Computed values

Crystal, Symmetry, Theory, Result
Rb2KBi, P63/mmc, r²SCAN+rVV10, mean Bader basin volume V_Bader of Rb 36.6 Å^3; mean Bader basin volume V_Bader of K 28.7 Å^3; mean Bader basin volume V_Bader of Bi 85.7 Å^3
AgRe2O8, P-1, r²SCAN+rVV10 shifted to the HSE06 gap, long-wavelength index of refraction 2.02; electronic dielectric constant 4.10; 589 nm refractive index 2.13; birefringence Δn at long wavelengths 0.121; Δn(589 nm) 0.171; threshold energy for direct absorption of 1 per micrometer 2.40 eV